Compound; Space group; Case; Method; Atomic volume [Å³ per atom]
ordered Cd₀.₅Zn₀.₅Se; P3m1; at 2 GPa; PBEsol; 24.3
Ni₃Pt₂Co₃; Pm; +4.5% uniaxial strain along [010]; EAM (force field); 12.1
ordered W₀.₂₅Mo₀.₇₅; P4/mmm; +1.5% biaxial strain in the (001) plane; PBEsol; 15.7
ordered TiPtGe₀.₅Si₀.₅; Pmn2₁; -1% uniaxial strain along [010]; PBEsol; 14.9